Computed values

[r²SCAN] Pd8Ti2P (Immm, no. 71): volume-specific absorption cross-section σ_abs/V of a small sphere in H₂O (400–700 nm) = 10 μm²/μm³, volume-specific absorption cross-section σ_abs/V of a small sphere in H₂O (700–1350 nm) = 3.1 μm²/μm³
[r²SCAN] Ir2Ru (P-3m1, no. 164): formation enthalpy = -0.02 eV atom⁻¹
[r²SCAN] RhAlSe3 (Pnma, no. 62): E above hull = 2 meV per atom, cohesive energy = 4.08 eV atom⁻¹, density = 5.16 g/cm3
[r²SCAN] Ir2HfScLa (I-4m2, no. 119): Bader volume averaged over La sites = 22.9 Å^3, Bader volume averaged over Sc sites = 11.1 Å^3, Bader volume averaged over Hf sites = 16.0 Å^3, Bader volume averaged over Ir sites = 30.6 Å^3
[r²SCAN] SrAlSn3 (I4mm): strontium electric field gradient (V_zz) = -3.04 ×10²¹ V/m², EFG asymmetry parameter η at the Sr site = 0.00, magnitude of the Sr quadrupole coupling constant = 22.4 MHz, highest Sr NQR frequency = 3.74 MHz, aluminum electric field gradient (V_zz) = -0.82 ×10²¹ V/m², EFG asymmetry parameter η at the Al site = 0.00
[HSE] CrAl2La3O9 (P-3m1, no. 164): calculated electronic band gap = 3.97 eV
[r²SCAN] Zn2Ni4La3 (C2/m, no. 12): zinc electric field gradient (V_zz) = 9.29 ×10²¹ V/m², EFG asymmetry parameter η at the Zn site = 0.27, magnitude of the Zn quadrupole coupling constant = 27.4 MHz, highest Zn NQR frequency = 8.11 MHz
[r²SCAN] InIr2Ti2 (P4/mbm, no. 127): CIELAB lightness = 80, CIE 1976 a* coordinate = -2, CIE b* = 3, colour coordinate C* (CIELAB) = 3
[r²SCAN] ZnPt2Fe (P4/mmm, no. 123): average volume per atom = 14.0 Å³ per atom
[r²SCAN] Mg3Sc2Y (P4/mmm, no. 123): formation enthalpy = -0.06 eV atom⁻¹
[r²SCAN] MgCa3Sr2 (Cmmm, no. 65): average interband dielectric loss factor ε″ over the 800–2500 nm band = 24
[r²SCAN shifted to the HSE06 gap] Zr2ON2 (P1, no. 1): refractive index at 589 nm at 4° to the c axis = 2.67, refractive index at 589 nm in a direction 28° from the a axis = 2.68, n(589 nm) at 56° from the b axis = 2.69
[r²SCAN+U] Tl2Pu2Cl7 (Cmmm): abs(m_spin) on Pu (SOC) = 5.01 μ_B, total spin moment M_spin with spin–orbit coupling (SOC) = 10.72 μB per formula unit
[HSE] C5H8N2O2 (Pnma): calculated electronic band gap = 3.79 eV
[r²SCAN] CoGa2Al (Cmcm): net magnetic moment μ = 0.00 Bohr magnetons per atom
[r²SCAN] NiYP (P-6m2, no. 187): spectral width of the indefinite-permittivity range = 0.00 eV, average interband dielectric loss factor ε″ over the 800–2500 nm band = 17